{"formula": "intermetallic HfAuAl", "sg": "F-43m, No. 216", "xc": "PBEsol", "volume [Å³ per atom]": 20.0}
{"formula": "hcp Ag", "case": "(0001)-plane biaxial strain: +1.5%", "xc": "EAM (force field)", "total energy per atom referenced to zero strain [meV/atom]": 4.362, "mean in-plane normal stress in the tension-positive convention [GPa]": 2.609}
{"formula": "ordered In0.5Ga0.5Se", "sg": "P63mc, No. 186", "case": "(0001)-plane biaxial strain: -0.5%", "xc": "PBE+D3(BJ)", "computed lowest direct band-gap energy E_dir [eV]": 0.538}
{"formula": "Pd4GeSi3", "sg": "Pm", "case": "+2.4% biaxial strain in the (001) plane", "xc": "WC", "electronic density of states near the Fermi level (within about 0.2 eV) [states/eV per atom]": 0.233}
{"formula": "WC-type MoN", "sg": "P-6m2", "experimental value": "MoN (phase not stated): formation enthalpy -70 kJ/mol", "xc": "PBE", "ΔEf [eV per atom]": -0.38}
{"formula": "Al2InGaO6", "sg": "R3", "case": "at 4 GPa", "xc": "PBEsol", "lattice constant a [angstrom]": 5.008, "lattice constant c [angstrom]": 13.32, "mass density [g/cm^3]": 5.759, "average nearest-neighbor distance ⟨dNN⟩ [angstrom]": 1.912, "min. Al–1NN distance [angstrom]": 1.879, "d_max from Al to its first coordination shell [angstrom]": 1.991}
{"formula": "cadmium tin mercury selenide CdSnHg2Se4", "sg": "Pmmm, No. 47", "case": "(001)-plane biaxial strain: -3%", "xc": "vdW-DF-cx", "remark": "doubtful: the k-mesh, or the interpolation on it, may be too coarse", "electronic density of states near the Fermi level (within about 0.2 eV) [states/eV per atom]": 0.188}
{"formula": "barium zirconium titanium oxide Ba3ZrTi2O9", "sg": "Pmm2, No. 25", "case": "under +3.38% shear between [010] and [100]", "xc": "rigid-ion Morse (force field)", "remark": "doubtful", "total energy per atom referenced to zero strain [meV/atom]": 5.306, "shear stress [GPa]": 3.721}
{"formula": "ordered NiGe0.5Si0.5", "sg": "Pmn21, No. 31", "xc": "PBE", "electronic density of states near the Fermi level (within about 0.2 eV) [states/eV per atom]": 0.309}
{"formula": "cadmium hafnium tin oxide Cd4HfSnO8", "sg": "P2/m, No. 10", "case": "(010)-plane biaxial strain: +0.5%", "xc": "PBE", "electron effective mass m* [mₑ]": 0.17}
{"formula": "MgLa6Si", "sg": "P4/mmm", "xc": "PBEsol", "mass density [g/cm^3]": 6.284, "average nearest-neighbor distance ⟨dNN⟩ [angstrom]": 3.373, "lattice constant a [angstrom]": 4.909, "lattice constant c [angstrom]": 9.714, "average distance from the Si site to its 12 nearest neighbors [angstrom]": 3.384}
{"formula": "nickel selenide NiSe", "sg": "P42/mmc, No. 131", "case": "under uniaxial strain of +3% in the [001] direction", "xc": "r2SCAN", "remark": "without LO-TO splitting", "top zone-centre optical mode [cm^-1]": 307}
{"formula": "CsBrF6", "sg": "R-3", "case": "-1.5% uniaxial strain along [0001]", "xc": "PBEsol", "total (electronic + ionic) dielectric constant": 6.6}
{"formula": "intermetallic HfNbCr2Mo4", "sg": "P4/mmm, No. 123", "case": "under uniaxial strain of -1% in the [001] direction", "xc": "PBEsol", "remark": "doubtful: the average over energy may be far from the value at the Fermi level itself, and can even change the other way", "electronic density of states near the Fermi level (within about 0.2 eV) [states/eV per atom]": 0.666}
{"formula": "ordered PtSe0.5Te0.5", "case": "nanosheet", "xc": "PET-OMat-S (machine-learned potential)", "lowest optical phonon frequency at Γ (imaginary shown as negative) [cm^-1]": 90.33}
{"formula": "NbVCN", "sg": "Pmm2, No. 25", "case": "in the TaNbCN lattice", "xc": "PBE", "average nearest-neighbor distance ⟨dNN⟩ [angstrom]": 2.246, "average distance from the V site to its 6 nearest neighbors [angstrom]": 2.239}
{"formula": "Mg2CdHgTe4", "sg": "Cm", "case": "+2% biaxial strain in the (010) plane", "xc": "revPBE+D3(BJ)", "computed lowest direct band-gap energy E_dir [eV]": 0.963}
{"formula": "gold tin antimonide AuSn8Sb", "sg": "C222, No. 21", "case": "(100)-plane biaxial strain: +3%", "xc": "PBEsol", "remark": "doubtful", "electronic density of states near the Fermi level (within about 0.2 eV) [states/eV per atom]": 0.527}
{"formula": "ordered Sn0.5Si0.5O2", "sg": "Pmn21, No. 31", "case": "(100)-plane biaxial strain: +1.5%", "xc": "GW (G0W0 from PBE)", "computed lowest direct band-gap energy E_dir [eV]": 3.711}
{"formula": "In2PSb", "sg": "P-4m2", "xc": "r2SCAN", "Voigt–Reuss–Hill shear modulus [GPa]": 26.94, "Young's modulus E in the Hill approximation [GPa]": 69.22, "elastic modulus C11 [GPa]": 95.93, "elastic modulus C12 [GPa]": 23.56, "elastic modulus C13 [GPa]": 41.13, "elastic modulus C33 [GPa]": 78.14}
{"formula": "Nb6Zn7", "sg": "R-3m", "case": "-3% biaxial strain in the (0001) plane", "xc": "PBEsol", "electronic density of states near the Fermi level (within about 0.4 eV) [states/eV per atom]": 0.623}
{"formula": "ordered Ge1.5Si1.5N4", "sg": "P-6, No. 174", "xc": "rSCAN", "computed VBM–CBM gap [eV]": 3.82}
{"formula": "copper oxide CuO", "sg": "P63/mmc, No. 194", "experimental value": "CuO (tenorite, C2/c): density 6.4 g/cm³", "xc": "PBE+D3(BJ)", "lattice constant a [angstrom]": 3.205, "lattice constant c [angstrom]": 17.00, "mass density [g/cm^3]": 5.242, "average nearest-neighbor distance ⟨dNN⟩ [angstrom]": 1.851, "min. O–1NN distance [angstrom]": 1.850, "d_max from O to its first coordination shell [angstrom]": 1.851}
{"formula": "Sb2O", "sg": "Cmce, No. 64", "case": "pressurized to 6 GPa", "xc": "PBEsol", "mass density [g/cm^3]": 7.106, "average nearest-neighbor distance ⟨dNN⟩ [angstrom]": 2.302, "average distance from the O site to its 5 nearest neighbors [angstrom]": 2.281}